Calculated properties

1. free-standing (010) slab of monoclinic (P21/c) ZrO2 with 7 cation layers, uncovered surfaces: r²SCAN+rVV10 (remark: not checked against measurements) surface stress along the cell's 5.13 Å edge (positive if tensile) 0.95 N/m, surface stress perpendicular to the cell's 5.13 Å edge (positive if tensile) 4.52 N/m, magnitude of the shear surface stress along the cell's 5.13 Å edge 0.48 N/m